crystal; space group; case; method; remark; highest phonon wavenumber at q = 0 (without LO–TO splitting) [cm⁻¹]
tetragonal AuGaMg4; I422; -; PBEsol; without LO-TO splitting; 258
beta-hafnium molybdate; C2/c; uniaxially strained by +3% along [100]; HSE06; without LO-TO splitting; 1068